Simulation summary

We ran r²SCAN on the (10-10) surface plane of hexagonal Ti3Co2Ga3 in P-62m, hexagonal (22.8-Å-thick slab) and found that its mean density of states in a window of roughly ±0.2 eV centred on EF is 0.604 states/eV per atom. When the (1 0 0) surface plane of tetragonal In2GaTe3 in I4/mmm, tetragonal (6.4-Å-thick slab) is calculated with r²SCAN, the mean density of states in a window of roughly ±0.2 eV centred on EF is 0.317 states/eV per atom. When K substituting for La in MgLa2GeO6 in R-3 (1 in 6) is calculated with r²SCAN, the energy of substitution is 8.89 eV. We ran HSE on RuCu4Au4 in I4/mmm and found that its mean density of states in a window of roughly ±0.4 eV centred on EF is 0.347 states/eV per atom, its degree of spin polarisation around EF is -42.58 % and its largest atomic spin magnetic moment is 1.829 μB. When trigonal AlGeP in P3m1, trigonal is calculated with PET-OMAD-S+D3(BJ) (machine-learned potential), the bulk modulus is 80 GPa. When γ-Li3PS4 is calculated with HSE, the calculated largest eigenvalue gap in the neighborhood of the Fermi level is 3.930 eV and the calculated gap between the highest occupied and lowest unoccupied levels is 3.930 eV. We ran SG4 on an I dopant on a Te site (site 1 of 2) in tetragonal LaYCu2O2Te2 in P4mm, tetragonal (sublattice concentration 1/8) and found that its energy of substitution is 0.77 eV. When a Sb dopant on a Nb site in cubic double perovskite Sr2AlNbO6 (sublattice concentration 1/4) is calculated with WC (remark: doubtful: it includes the strain energy of another functional's geometry), the energy of substitution is 6.09 eV.